| formula | case | functional | remark | result |
|---|---|---|---|---|
| HCOOH* → HCOO* + H* on Cp-precovered Ir(111) (1.9 Cp/nm²) | lateral cell area: 1.61 nm² | optB88-vdW//rev-vdW-DF2 | not checked against measurements; the layer has a lower arrangement that the search missed | reaction energy for separately adsorbed reactants and products -0.76 eV |
| amorphous SiO₂ with 4.1 OH/nm² | reaction O-H* + O-Fe(C5H5)* → (O)2Fe* + CpH (later ligand exchange; following O-H* + FeCp2 → O-Fe(C5H5)* + CpH; the grafted Fe is bonded to one O and one OH of the surface), lateral cell area of 1.45 nm² | rev-vdW-DF2//r2SCAN+rVV10 | not checked against measurements; may be largely strain; one patch of a glass that a learned potential made | reaction energy to the separated products 1.63 eV |